{"compound": "C4H9N7", "space_group": "P2_1/m, monoclinic", "method": "r2SCAN+rVV10", "mean electron effective mass [electron masses]": 2.90}
{"compound": "Fr4FeSbCl12", "space_group": "P4/mmm, tetragonal", "method": "r2SCAN+U+rVV10", "mean electron effective mass [electron masses]": 1.90}
{"compound": "RbLiZnH4", "space_group": "P2_1/m, monoclinic", "method": "r2SCAN", "mean electron effective mass [electron masses]": 0.91}
{"compound": "ZrS2", "space_group": "P2_1/m, monoclinic", "method": "r2SCAN", "mean electron effective mass [electron masses]": 0.51}